First-principles data

Within optB86b-vdW, YInTe₃ (space group No. 160) is found to have a volume of 35.8 Å³ per atom.

Within r²SCAN, Sr₅Sn₃TeBr₁₄ (space group No. 44) is found to have a volume of 31.6 Å³ per atom.

Within r²SCAN, PbZnGeO₄ (space group No. 9) is found to have a volume of 15.2 Å³ per atom.

K₂NaH₃ (space group No. 164) was studied in r²SCAN+rVV10, where its volume equals 19.1 Å³ per atom.

Within r²SCAN, Li2RhSb (space group F-43m) is found to have a volume of 15.1 Å³ per atom.

Li3Al2Nb3O12 (space group R3) was studied in r²SCAN, where its volume equals 10.0 Å³ per atom.

Ru₂BeO (space group No. 156) was studied in r²SCAN, where its volume equals 10.3 Å³ per atom.

SrZrN₂ (space group No. 129) was studied in r²SCAN, where its volume equals 17.0 Å³ per atom.

Within GGA-PBE, BaAu₂Bi₂ (space group No. 65) is found to have a volume of 29.4 Å³ per atom.

Ge2S3 (space group Cc) was studied in r²SCAN+rVV10, where its volume equals 25.5 Å³ per atom.

Within r²SCAN, Rh₂FeAl (space group No. 225) is found to have a volume of 13.3 Å³ per atom.

CaCu₂S₂ (space group No. 164) was studied in r²SCAN+rVV10, where its volume equals 16.9 Å³ per atom.

Ca2SnI6 (space group R-3) was studied in r²SCAN+rVV10, where its volume equals 40.5 Å³ per atom.

Within r²SCAN, ordered Ta₁.₅Nb₀.₅N₃ (space group No. 35) is found to have a volume of 10.2 Å³ per atom.

K₅Sn₂Bi₂H₃ (space group No. 156) was studied in rev-vdW-DF2, where its volume equals 31.2 Å³ per atom.

Within r²SCAN+rVV10, SrP₂O₆ (space group No. 14) is found to have a volume of 14.0 Å³ per atom.